rock-salt BaPo was studied in r²SCAN+rVV10, where its density equals 6.30 g/cm³, its energy above competing phases equals -278 meV/atom and its cohesive energy equals 4.20 eV/atom. In the lab, BaPo (Fm-3m) shows a density of 6.3 g/cm³ (halite type). Within DFT (LDA), YAl₃N₄ in Cm is found to have a magnetic moment of 0.00 μB per atom. The (111) surface of PbOsO3 in Fd-3m was studied in r²SCAN+rVV10, where its surface energy equals 1.23 J/m². Fe3AlSi2 in P-3m1 was studied in DFT-r2SCAN, where its formation energy equals -0.28 eV per atom. Within DFT-HSE06, TlNbB₂O₆ in Pna2₁ is found to have a computed least direct gap of 4.88 eV and a computed band gap with spin-orbit coupling of 4.69 eV. Ag₃Cd in I4/mmm was studied in r²SCAN+rVV10, where its shear modulus equals 29 GPa and its Young's modulus equals 81 GPa. LiGeSbTe3 in P3m1 was studied in the study of doping limits (r²SCAN+rVV10, against HSE06's band edges), where its n-type doping limit below the conduction-band bottom equals 1.01 eV and its p-type doping limit above the valence-band top equals 0.32 eV. SrZrGeO₅ in C2/c was studied in DFT-r2SCAN, where its depth of the self-trapped electron's level equals 2.00 eV, its electron self-trapping energy equals 0.20 eV and its self-trapping energy of an electron on a metal or metalloid equals 0.20 eV. Fe₆Ga₂Al in C2/m was studied in DFT-r2SCAN, where its density equals 7.39 g/cm³, its energy above competing phases equals 35 meV/atom, its cohesive energy equals 4.26 eV/atom and its states at Fermi level equals 0.32 per eV per atom. Within DFT-r2SCAN, Al₂CS in I4̄2d (anion: C) is found to have an energy of hydrolysis to CH4 of -3.06 eV per H₂O. Ti₄InN in Cmcm was studied in DFT-r2SCAN, where its magnetic moment equals 0.05 μB per atom. Gd₄Si₂O₇Se₃ in I4₁/amd was studied in DFT-r2SCAN, where its volume equals 15.7 Å³ per atom. Within DFT-r2SCAN, the CePtSi₂ (131) surface in Cmcm is found to have a work function of 3.89 eV. CaGa₂S₄ in Imma was studied in DFT-r2SCAN, where its electronic permittivity by r2SCAN equals 7.71. Within a search for hops corrected in HSE06 (with a learned potential, which alone relaxed some or all structures), BaHfN2 in P4/nmm (ion: Li, by: interstitial, directions: 1) is found to have a migration barrier for interstitial Li along the easiest path, by HSE06 of 0.82 eV. MnCo₂Ga₃ in P4/mmm was studied in DFT-r2SCAN, where its elongation of the equilibrium shape equals 1, its flatness of the equilibrium shape equals 1.04, its mean surface energy of the equilibrium shape equals 1.387 J/m², its formation energy of a 5 nm particle equals -0.034 eV per atom and its sphericity of the equilibrium shape equals 0.91.